First-principles data

* Al3As6Ga4N [R3m]: WC calculated band gap 0.00 eV
* ErZrCo2 intermetallic [Amm2]: HSE06 calculated band gap 0.00 eV
* TcPt3O6 (technetium platinum oxide) [Cmmm], +3% (010) biaxial strain, out-of-plane dimension fixed: PBEsol calculated band gap 0.00 eV
* γ-MnS, at 2 GPa: HSE06 (remark: not the ground state; doubtful) calculated band gap 1.64 eV